{"compound": "Bi3GaO", "space_group": "Pm-3m", "method": "HSE06", "density of electronic states g(E) within roughly 0.4 eV on either side of the Fermi level [states/eV per atom]": 0.631, "maximum phonon frequency at Γ (simulation cell) [cm^-1]": 237.4}
{"compound": "monoclinic MgHf2In3", "space_group": "#10", "method": "r2SCAN+SOC", "density of electronic states g(E) within roughly 0.4 eV on either side of the Fermi level [states/eV per atom]": 0.363}
{"compound": "orthorhombic LuPdAs", "space_group": "#62", "method": "r2SCAN", "density of electronic states g(E) within roughly 0.4 eV on either side of the Fermi level [states/eV per atom]": 0.098}
{"compound": "monoclinic calcium diantimonide", "space_group": "#11", "method": "r2SCAN", "density of electronic states g(E) within roughly 0.4 eV on either side of the Fermi level [states/eV per atom]": 0.267, "maximum phonon frequency at Γ (simulation cell) [cm^-1]": 191.6}
{"compound": "Mg3Hf4Zr2N3", "space_group": "P-1", "method": "LDA", "density of electronic states g(E) within roughly 0.4 eV on either side of the Fermi level [states/eV per atom]": 0.579}
{"compound": "Ta2CuAgAl2", "space_group": "C2/m", "method": "PBEsol", "density of electronic states g(E) within roughly 0.4 eV on either side of the Fermi level [states/eV per atom]": 0.571, "maximum phonon frequency at Γ (simulation cell) [cm^-1]": 491.8, "enthalpy of mixing ΔH_mix from the Imma end members TaCuAl and TaAgAl [meV atom⁻¹]": 8.116}
{"compound": "rhombohedral Hg7Se5Te2", "space_group": "#166", "method": "PBEsol", "remark": "doubtful", "density of electronic states g(E) within roughly 0.4 eV on either side of the Fermi level [states/eV per atom]": 0.414}
{"compound": "orthorhombic Ba2Zn4AlGaSn2", "space_group": "#38", "method": "HSE06", "density of electronic states g(E) within roughly 0.4 eV on either side of the Fermi level [states/eV per atom]": 0.285, "isotropic shear modulus μ (Hill approximation) [GPa]": 31.54, "aggregate Young's modulus Y (VRH) [GPa]": 77.66, "maximum phonon frequency at Γ (simulation cell) [cm^-1]": 261.8, "polycrystalline Poisson's ratio ν (Hill average)": 0.231, "polycrystalline longitudinal elastic wave velocity vl [km s⁻¹]": 3.893}
{"compound": "tetragonal CaRu2GeAs", "space_group": "#107", "method": "HSEsol", "density of electronic states g(E) within roughly 0.4 eV on either side of the Fermi level [states/eV per atom]": 0.334}
{"compound": "monoclinic Cu3Zr2TiN6", "space_group": "#12", "method": "PBEsol", "density of electronic states g(E) within roughly 0.4 eV on either side of the Fermi level [states/eV per atom]": 0.637}
{"compound": "hexagonal Ta6As5P", "space_group": "#189", "method": "SCAN", "density of electronic states g(E) within roughly 0.4 eV on either side of the Fermi level [states/eV per atom]": 0.168}
{"compound": "orthorhombic BaAgSO", "space_group": "#47", "method": "r2SCAN-L", "density of electronic states g(E) within roughly 0.4 eV on either side of the Fermi level [states/eV per atom]": 0.467}
{"compound": "orthorhombic V3CrB2", "space_group": "#42", "method": "LAK", "density of electronic states g(E) within roughly 0.4 eV on either side of the Fermi level [states/eV per atom]": 0.599}
{"compound": "La4Pt2Cu5Ag", "space_group": "Fmm2", "method": "WC", "density of electronic states g(E) within roughly 0.4 eV on either side of the Fermi level [states/eV per atom]": 0.634}
{"compound": "orthorhombic LaSi2Ge3", "space_group": "#44", "method": "r2SCAN", "density of electronic states g(E) within roughly 0.4 eV on either side of the Fermi level [states/eV per atom]": 0.401, "maximum phonon frequency at Γ (simulation cell) [cm^-1]": 315.0, "enthalpy of mixing ΔH_mix from the Immm end members LaGe5 and LaSi5 [meV atom⁻¹]": 4.808}
{"compound": "monoclinic Si2GeC", "space_group": "#8", "method": "PBEsol", "density of electronic states g(E) within roughly 0.4 eV on either side of the Fermi level [states/eV per atom]": 0.087, "maximum phonon frequency at Γ (simulation cell) [cm^-1]": 791.8}
{"compound": "orthorhombic IrPb", "space_group": "#63", "method": "HSEsol+SOC", "density of electronic states g(E) within roughly 0.4 eV on either side of the Fermi level [states/eV per atom]": 0.423}
{"compound": "WNbS2TeSe", "space_group": "Pm", "method": "vdW-DF-cx", "density of electronic states g(E) within roughly 0.4 eV on either side of the Fermi level [states/eV per atom]": 0.408}
{"compound": "tetragonal Ba8Ge2AsP", "space_group": "#139", "method": "PBEsol", "density of electronic states g(E) within roughly 0.4 eV on either side of the Fermi level [states/eV per atom]": 0.636, "isotropic shear modulus μ (Hill approximation) [GPa]": 9.89, "aggregate Young's modulus Y (VRH) [GPa]": 26.41, "maximum phonon frequency at Γ (simulation cell) [cm^-1]": 175.9, "enthalpy of mixing ΔH_mix from the P4/mmm end members Ba4GeP and Ba4GeAs [meV atom⁻¹]": 0.323, "polycrystalline Poisson's ratio ν (Hill average)": 0.335}
{"compound": "rhombohedral TiRh3", "space_group": "#166", "method": "vdW-DF-C09", "density of electronic states g(E) within roughly 0.4 eV on either side of the Fermi level [states/eV per atom]": 0.908}
{"compound": "orthorhombic MgNi2As2", "space_group": "#69", "method": "r2SCAN", "density of electronic states g(E) within roughly 0.4 eV on either side of the Fermi level [states/eV per atom]": 0.451, "maximum phonon frequency at Γ (simulation cell) [cm^-1]": 283.1}
{"compound": "tetragonal Ti8Si5C", "space_group": "#82", "method": "optB88-vdW", "density of electronic states g(E) within roughly 0.4 eV on either side of the Fermi level [states/eV per atom]": 0.682}
{"compound": "HfIr2Ga", "space_group": "Fmmm", "method": "SCAN", "density of electronic states g(E) within roughly 0.4 eV on either side of the Fermi level [states/eV per atom]": 0.213}
{"compound": "orthorhombic YNiIn2", "space_group": "#63", "method": "PBEsol", "density of electronic states g(E) within roughly 0.4 eV on either side of the Fermi level [states/eV per atom]": 0.479}